First-principles data

Within DD-r²SCANH with spin-orbit coupling, orthorhombic K2AuP (Cmcm) is found to have a DD-r²SCANH Eg(min. direct) − Eg(fundamental) of 0.00 eV.
Within DFT-r2SCAN, PbZrO4 (P2/c) (temperature: 300) is found to have a κL,c(300 K) from DFT (r2SCAN) + phonon BTE of 10.19 W/(m K).
Within Boltzmann equation in r²SCAN, Ca6ZrO8 (Fm-3m) is found to have a r2SCAN BTE coherent share of κ_lat at room temperature of 5.52 %, a ratio of κL in the most conductive direction to that in the least conductive at room temperature (Boltzmann transport, r²SCAN) of 1.00, a lattice thermal conductivity along the least conductive direction at room temperature (BTE, r2SCAN) of 7.49 W/(m K), a r2SCAN BTE mode-averaged phonon linewidth normalized by frequency at room temperature of 1.91 %, a Tr(κL)/3 at room temperature from DFT (r2SCAN) and the Boltzmann transport equation of 7.49 W/(m K) and a direction-averaged κL (r2SCAN, 300 K, 20 nm grains) of 2.92 W/(m K).
Si2Se (Cmcm) was studied in DFT-r2SCAN, where its atomic volume equals 23.6 A^3/atom.
Within DFT-r2SCAN, orthorhombic YCoSn (Pnma) (no spin) is found to have a ρ of 7.35 g/cm^3, a cohesive energy (E_coh) of 4.46 eV/atom and a DOS at EF of 0.623 per eV per atom.
Within r²SCAN+rVV10, cubic Sr4SiAs4 (P-43n) is found to have a shear elastic modulus of 31 GPa and an E-modulus of 77 GPa.
Within DFT-r2SCAN, orthorhombic NbMoC(101) (Fdd2) is found to have a surface energy σ of 2.64 J m⁻².
orthorhombic LaGeBi (Cmcm) (pair: Bi Ge) was studied in PET-MAD scaled to r²SCAN+rVV10, in a cluster expansion on structures that the potential relaxed and DFT didn't (remark: or higher), where its complete disordering temperature (MLIP-based cluster expansion, scaled to DFT) equals 4000 K.